Computed values

At the r²SCAN level, Mo₃Mn₃Pt₂ (P6̄m2) (remark: doubtful: it includes the strain energy of another functional's geometry) shows a formation enthalpy of 0.12 eV/atom.